With r2SCAN, we obtain for H_i diffusion in NbSi2 (niobium disilicide) (space group P6_222) (remark: not checked against measurements) a migration energy Em along [001] excluding zero-point energy of 0.44 eV and a zero-point-corrected activation energy for migration in the [001] direction of 0.43 eV.